Simulation summary

Ag2In2TeSe3 in C2, holes; r²SCAN + spin-orbit coupling (remark: The undoped crystal's own electrons and holes change the coefficient by 10 μV/K or more up to 10¹⁸ per cm³ at 600 K and up to 10¹⁹ at 900 K, and the second set's often at heavier doping and lower temperature too. Those values, of which some even have their sign reversed, hang on the gap, and on giving electrons and holes the same relaxation time. r2SCAN usually makes a gap too narrow. HSE06 gives these bands a gap of 0.85 eV); max. power factor/τ (T = 300 K): 6.4 ×10¹⁰ W/(m K² s); max. power factor/τ (T = 600 K): 21 ×10¹⁰ W/(m K² s); max. power factor/τ (T = 900 K): 36 ×10¹⁰ W/(m K² s)
Ca(HSeO3)2·H2O in P-1, #2, positive charge carriers (holes); HSE06 + spin-orbit coupling (remark: The holes are so heavy that they may hop rather than move in bands, which the calculation assumes); max. power factor/τ (T = 300 K): 5.9 ×10¹⁰ W/(m K² s); max. power factor/τ (T = 600 K): 4.7 ×10¹⁰ W/(m K² s); max. power factor/τ (T = 900 K): 4.9 ×10¹⁰ W/(m K² s)
RhSbO4 in I4_1md, #109, positive charge carriers (holes); r²SCAN + spin-orbit coupling (remark: The undoped crystal's own electrons and holes change the coefficient by 10 μV/K or more up to 10¹⁸ per cm³ at 600 K and up to 10²⁰ at 900 K, and the second set's often at heavier doping and lower temperature too. Those values, of which some even have their sign reversed, hang on the gap, and on giving electrons and holes the same relaxation time. r2SCAN usually makes a gap too narrow. HSE06 gives these bands a gap of 1.98 eV); max. power factor/τ (T = 300 K): 15 ×10¹⁰ W/(m K² s); max. power factor/τ (T = 600 K): 19 ×10¹⁰ W/(m K² s); max. power factor/τ (T = 900 K): 20 ×10¹⁰ W/(m K² s)
SrZn2O3 in Immm, electrons; HSE06 + spin-orbit coupling; max. power factor/τ (T = 300 K): 2.3 ×10¹⁰ W/(m K² s); max. power factor/τ (T = 600 K): 6.3 ×10¹⁰ W/(m K² s); max. power factor/τ (T = 900 K): 11 ×10¹⁰ W/(m K² s)